With a mean-field microkinetic model on optB88-vdW//rev-vdW-DF2 (worse than guessing on published processes), we obtain for thermal ALD of CoSi2 on Si-terminated CoSi2(111) from Co(iPr-amd)2, then SiHCl3, then H2 (doses: 10 Pa for 2 s then 100 Pa for 10 s then 100 Pa for 10 s, with 5 s purges, iPr-amd: N,N'-diisopropylacetamidinate) (remark: this model missed its lab check; growth from the precursor alone may be false; the precursor already loosens a ligand as it lands; the model has no sink for the precursor's carbon, so any that stays limits growth; saturation is unsure, as dense layers rebuild the surface; no growth of CoSi2, with solid Si3N4 favoured; that may be false, as this functional puts deposition too far uphill; not yet steady) a net Co growth per cycle (200 °C) of 0.00 atoms/nm² and a net Si growth per cycle (200 °C) of 0.029 atoms/nm². With a mean-field microkinetic model on r²SCAN+rVV10//rev-vdW-DF2 (worse than guessing on published processes), we obtain for thermal atomic layer deposition of CoSi from Co(CO)$_{3}$(NO) followed by SiH$_{3}$N(CH$_{3}$)$_{2}$ on the mixed Co/Si-terminated CoSi(100) surface (doses: 10 Pa for 2 s then 100 Pa for 10 s, with 5 s purges) (remark: this model missed its lab check; growth from the precursor alone may be false; the model has no sink for the precursor's carbon, so any that stays limits growth; saturation is unsure, as dense layers rebuild the surface; the slab's lower magnetic state isn't used; self-limited growth, off the film's composition, with solid SiO2 favoured; the precursor alone deposits more if its residues can form a compound) a net Co growth per cycle (200 °C) of 2.4 atoms/nm², a net Si growth per cycle (200 °C) of 4.8 atoms/nm², a net Co growth per cycle (300 °C) of 1.0 atoms/nm² and a net Si growth per cycle (300 °C) of 2.0 atoms/nm².